Simulation summary

orthorhombic Lu2HfO5 (space group Cmcm, orthorhombic)
functional: PET-MAD-S 1.6 (machine-learned potential)
volume: 14.8 Å³ per atom

InAlO3 (space group R3m), -3.6% biaxial strain in the (11-20) plane
functional: HSE06
calculated VBM–CBM gap: 4.00 eV

monoclinic NiAgCu3Al2 (space group Cm, monoclinic)
functional: AM05
density of electronic states g(E) within roughly 0.4 eV on either side of the Fermi level: 0.317 states/eV per atom

monoclinic SrRu2S4O2 (space group C2, monoclinic), under biaxial strain of +1% in the (001) plane
functional: MACE-MPA-0 (machine-learned potential)
remark: doubtful: it relaxed to a cell whose proportions differ from the given one's by over 8%
lowest zone-centre optic mode frequency (negative when imaginary): -36.01 cm⁻¹

tetragonal RuIr3 (space group I4/mmm, tetragonal)
functional: LDA
remark: doubtful: it includes the strain energy of another functional's geometry
E_f: -0.02 eV atom⁻¹

Al4NAs2P (space group I-4)
functional: PET-OMAD-S (machine-learned potential)
B0: 94 GPa

rhombohedral InGa4Sb5 (space group R3m, rhombohedral), +2.4% equibiaxial strain in (0001), other strain components zero
functional: r2SCAN
lowest zone-centre optic mode frequency (negative when imaginary): 31.23 cm⁻¹

trigonal CsGaPH (space group P3m1, trigonal)
functional: r2SCAN
electron effective mass m*: 0.17 m_0